{"compound": "AgLaSe", "space_group": "P4/nmm, #129", "method": "sX-LDA", "calculated E_g [eV]": 0.00}
{"compound": "SnInPS6", "space_group": "R3, #146", "method": "LAK", "hole eff. mass (directional harmonic avg.) [m₀]": 0.744}
{"compound": "Pt2HfS6", "space_group": "C2/m, #12", "method": "rev-vdW-DF2", "calculated lowest direct bandgap [eV]": 1.112}
{"compound": "C4H6AuF6N2P", "space_group": "Pa-3, #205", "system": "-2% uniaxial strain along [110]", "method": "rVV10", "remark": "doubtful: the cell may not be fully relaxed", "ΔE vs. the undeformed cell [meV per atom]": 0.176}